formula & space group & system & functional & remark & substitution energy [eV] \\
\hline
BaAs₂P & No. 12 & S incorporated on the P sublattice (SP), 1 in every 8 substituted & PET-OMat-S (machine-learned potential) & - & 0.65 \\
pyrochlore In₂Si₂O₇ & - & Fe incorporated on the In sublattice (FeIn), 1 in every 8 substituted & HSE06 & doubtful: it includes the strain energy of another functional's geometry & 0.09 \\
Sc12TiAl3 & P4/mmm & La substituting for Sc (site 1 of 5), 1 in 24 & PBEsol & - & 0.32 \\
NiTiP & No. 62 & Pt incorporated on the Ni sublattice (PtNi), 1 in every 8 substituted & HSE06 & - & 0.38 \\
In₅As₃S₃ & No. 6 & Zn incorporated on the In sublattice (ZnIn) (next to 4 As), 1 in every 15 substituted & HSE06 & - & 0.91 \\
Ga₄YSr & No. 119 & Sc incorporated on the Sr sublattice (ScSr), 1 in every 5 substituted & HSE06 & - & -0.21 \\
4H-ZnS & No. 186 & Zr incorporated on the Zn sublattice (ZrZn) (site 2 of 2), 1 in every 16 substituted & LDA & doubtful: it includes the strain energy of another functional's geometry & 1.49 \\
VAg₂AsO₆ & No. 2 & Hf incorporated on the vanadium sublattice (Hf_V), 1 in every 4 substituted & PBEsol & - & -1.27 \\
TiIrRhIn & I-4m2 & Mo substituting for Ti, 1 in 8 & PET-OMat-S (machine-learned potential) & - & 2.28 \\
Ga₅Zr₃ & No. 63 & Ti incorporated on the Zr sublattice (TiZr) (9-fold site), 1 in every 12 substituted & r²SCAN+SOC & doubtful: it includes the strain energy of another functional's geometry & 0.50 \\
ScAcO₃ & No. 74 & Sr incorporated on the Ac sublattice (SrAc), 1 in every 8 substituted & LDA & doubtful: it includes the strain energy of another functional's geometry & 3.53 \\
Al₂Ga₆NP₇ & No. 160 & S incorporated on the P sublattice (SP) (site 3 of 7), 1 in every 21 substituted & HSE06 & - & 0.32 \\